* Pb2SiTeSe3 in P21/m: r2SCAN meta-GGA formation energy -0.53 eV per atom
* lutetium sesquisulfide in Pnma, keeping the Bi2S3 lattice: HSEsol computed Eg (direct) 2.639 eV
* W2CrTe4Se2 in P3m1, spins ferromagnetic: HSE06 hybrid DFT net magnetization 0.23 μ_B/atom
* ZnHg4STe4 in Imm2: r2SCAN meta-GGA V/N 32.0 Å3/atom
* ThCu2Sb2 in P-3m1, +2.25% biaxial strain parallel to (0001), zero out-of-plane strain: r2SCAN meta-GGA computed bandgap 0.00 eV
* Hf3TiRh4Ge4 in Pm: HSE06 hybrid DFT formation energy -1.03 eV per atom
* PbBeZn2Se4 in P3m1: HSE06 hybrid DFT formation energy -0.67 eV per atom
* Sr2RuFeO6 in C2/m, +0.5% uniaxial strain along [100]: DFT (PBEsol) (remark: doubtful) V/N 11.5 Å3/atom
* Pd2InPb3 in Fmm2: optB88-vdW (remark: doubtful: it includes the strain energy of another functional's geometry) formation energy -0.22 eV per atom
* LiNi2As2 in I4/mmm: AM05 V/N 15.0 Å3/atom
* TiVO4 in Pmn21, keeping the VWO4 lattice: HISS net magnetization 0.17 μ_B/atom
* orthorhombic molybdenum(VI) fluoride, uniaxial [001] strain of -0.75%: r2SCAN+D3(BJ) mean NN distance 1.836 Å, shortest bond length from Mo to its first coordination sphere 1.834 Å, longest Mo–neighbour distance in the first coordination sphere 1.839 Å
* Co2CuSn in Fm-3m: DFT (PBEsol) formation energy 0.04 eV per atom
* Co2In2Cu in R3m, keeping the Co2Ag2Cu lattice: r2SCAN meta-GGA (remark: doubtful: the cell isn't fully relaxed) net magnetization 0.62 μ_B/atom
* MoWPt6Ge8 in R3: MACE-MPA-0 (machine-learned potential) min. optical phonon freq. at Γ (imag. as negative) 26.92 cm^-1
* Y2ScInN4 in I-4m2: HSE06 hybrid DFT computed bandgap 1.79 eV